Calculated properties

| Formula | Space group | Case | Method | Remark | Result |
|---|---|---|---|---|---|
| NbVO5 | P2_1/m | (010) surface plane, slab thickness = 3.7 Å | r2SCAN | - | valence band maximum below the vacuum level 7.31 eV |
| NiAuTe4 | P2/m | aluminum substituting for gold, on 1 of 4 sublattice sites | PBEsol | - | substitution energy -0.59 eV |
| AsSeCl | P3m1 | nanosheet, 1 layer thick | HSE06+D3(BJ) | doubtful | valence band maximum below the vacuum level 6.06 eV |
| V4InC2Sb | P-6m2 | - | r2SCAN+SOC | - | calculated band gap 0.00 eV |
| Pd8AgZn2 | Immm | - | PBEsol | - | formation energy -0.17 eV per atom |
| Sc4NiCu3 | P4/mmm | neutral nickel vacancy, 32-site supercell, all Δμ = 0 relative to the elemental phases | PET-OMat-S (machine-learned potential) | - | defect formation enthalpy ΔHf 1.49 eV |
| AlBP2 | Pmn2_1 | (100) surface plane, slab thickness = 15.5 Å | r2SCAN | - | electron affinity χ 3.80 eV |
| Zr2TaMoC4 | P1 | Sc substituting for Ta, 1 in 4 | r2SCAN+SOC | - | mean density of states in a window of roughly ±0.4 eV centred on EF 0.343 states/eV per atom |
| ordered Hf0.5Ti0.5B2 | I-4m2 | - | SCAN+rVV10 | doubtful: it includes the strain energy of another functional's geometry | formation energy -1.02 eV per atom |
| BaAu2In | R-3m | lanthanum substituting for barium, on 1 of 8 sublattice sites | PET-OMAD-S (machine-learned potential) | - | substitution energy -0.13 eV |
| Ti2ZrMoC4 | R3m | - | r2SCAN+D3(BJ) | - | mean density of states in a window of roughly ±0.2 eV centred on EF 0.251 states/eV per atom |
| Ti2V11 | R-3m | neutral V vacancy (16-fold site), 52-atom cell, V-rich | r2SCAN+rVV10 | - | defect formation enthalpy ΔHf 5.05 eV |
| Sr2RuGa6 | P-3 | germanium substituting for gallium, on 1 of 18 sublattice sites | HSE06 | - | mean density of states in a window of roughly ±0.4 eV centred on EF 0.318 states/eV per atom |
| ordered Sn0.25Ge0.75 | Pmm2 | (110) surface plane, H-capped slab of thickness 7.1 Å | r2SCAN | - | surface energy referenced to the bulk and molecular H2 0.449 J m-2 |
| TeP2O6F2 | P-3 | - | HSE06+D3 | doubtful: two programs disagree under rev-vdW-DF2 | length of lattice vector c 6.813 Å |
| Sr4Bi2Sb | I-42d | neutral Bi vacancy, 28-atom cell | TM | - | mean density of states in a window of roughly ±0.4 eV centred on EF 0.475 states/eV per atom |
| ZrTi2Ni9 | R-3m | (0001) surface plane, slab thickness = 12.5 Å | HSE12s | - | mean density of states in a window of roughly ±0.2 eV centred on EF 0.200 states/eV per atom |
| TaWSe3Te | Imm2 | neutral selenium vacancy (site 2 of 3), 24-site supercell, all Δμ = 0 relative to the elemental phases | PET-OMat-S (machine-learned potential) | doubtful: it includes the strain energy of another functional's geometry | defect formation enthalpy ΔHf 3.35 eV |
| La2NSeF | C2/m | (110) surface plane, slab thickness = 3.8 Å | r2SCAN+SOC | doubtful: it includes the strain energy of another functional's geometry | surface energy per unit area 0.88 J m-2 |
| InAl2P3 | R3 | lead substituting for aluminum (site 1 of 2), on 1 of 16 sublattice sites | r2SCAN+rVV10 | - | M_tot per cell 1 μB; maximum local spin moment 0.171 μB |
| Hf2ZrIrAu2Al3 | Amm2 | (010) surface plane, slab thickness = 11.6 Å | PBEsol | - | mean density of states in a window of roughly ±0.2 eV centred on EF 0.558 states/eV per atom |
| RbFeMo2O8 | P-3 | (10-10) surface plane, slab thickness = 14.8 Å | AM05 | not the ground state | valence band maximum below the vacuum level 5.02 eV |
| Nb2VSi2 | P4/mbm | (101) surface plane, slab thickness = 12.4 Å | BEEF-vdW | - | mean density of states in a window of roughly ±0.2 eV centred on EF 0.703 states/eV per atom |
| Mg4Sn3 | Immm | - | r2SCAN | - | mean density of states in a window of roughly ±0.2 eV centred on EF 0.354 states/eV per atom |
| Ba5Sn2Bi | I4/mcm | neutral tin vacancy, 32 atoms per supercell | LDA | - | mean density of states in a window of roughly ±0.4 eV centred on EF 0.576 states/eV per atom |
| PbSnTe2 | R-3m | (11-20) surface plane, slab thickness = 9.0 Å | r2SCAN | - | average nearest-neighbor distance 3.005 Å; slab thickness between the outermost nuclei 7.135 Å; minimum interatomic distance 2.959 Å |
| La3Cu2Zn7 | C2/m | - | r2SCAN+SOC | doubtful: it includes the strain energy of another functional's geometry | formation energy -0.30 eV per atom |
| Sc2ZrGa2 | P4/mbm | - | PBEsol | - | elastic modulus C33 116.5 GPa; elastic modulus C44 65.48 GPa; Voigt-Reuss-Hill Poisson ratio ν_VRH 0.268; longitudinal sound speed in the polycrystalline material 5.386 km/s; transverse acoustic velocity vT in polycrystalline form 3.034 km/s; Debye temperature ΘD from the average sound velocity 373.9 K |
| TiCrCo2 | P4/mmm | neutral cobalt vacancy, 32-site supercell, all Δμ = 0 relative to the elemental phases | LDA | doubtful: it includes the strain energy of another functional's geometry | defect formation enthalpy ΔHf 2.00 eV |
| VNbO4 | Cm | - | HSE06 | - | mean density of states in a window of roughly ±0.4 eV centred on EF 0.066 states/eV per atom; electron spin polarization in an energy window around EF 69.94 %; maximum local spin moment 1.524 μB |
| AgSCO3F3 | R-3 | sheet, 2 layers | PBEsol+D3(BJ) | - | CBM effective mass 1.35 mₑ |
| Pd3Te2 | R32 | (0001) surface plane, slab thickness = 10.6 Å | HSE06 | - | calculated band gap 0.00 eV |